First-principles data

1. MgPSeS<sub>2</sub> (C2/m, monoclinic): r²SCAN+rVV10 shear modulus 17.6 GPa, Young's modulus 43.8 GPa, Poisson ratio 0.24, density 2.98 g/cm³, hydrostatic bulk modulus 22.5 GPa, universal anisotropy index 6.0